First-principles data

SnAuNa [Pnma], r2SCAN structure, axes b < a < c | LAK + Boltzmann transport with a constant mean free path (remark: not checked against measurements) | transverse orbital magnetoresistance Δρ/ρ at Bλ = 100 T nm (averaged over three axes) 1.2 % | transverse orbital magnetoresistance Δρ/ρ at Bλ = 1000 T nm (averaged over three axes) 36 % | orbital magnetoresistance with field parallel to current (average of three axes, B times mean free path = 100 T nm) 0.55 % | orbital magnetoresistance with field parallel to current (average of three axes, B times mean free path = 1000 T nm) 10 %